Simulation summary

compound	symmetry	case	theory	remark	result
In2GaAlS6	R3	neutral In vacancy (site 2 of 2), 30-atom cell	DFT (PBEsol)	-	average outward relaxation of the first-neighbor shell around the defect -0.096 angstrom; max. displacement of host atoms 0.281 angstrom
w-BN	P63mc	(10-10) surface, 6.6 Å film	DFT-LDA	doubtful: it includes the strain energy of another functional's geometry	γ_surf 0.68 J m⁻²
ordered Ga0.5Al0.5As0.5Sb0.5	P3m1, no. 156	(11-20)-oriented surface, 4.2 Å thick layer	DFT (PBE)	-	calculated lowest direct band-gap energy E_dir 1.648 eV
MgN2Sn	P3m1, no. 156	(11-20)-oriented surface, 3.4 Å thick layer	DFT (PBEsol)	-	IP 5.59 eV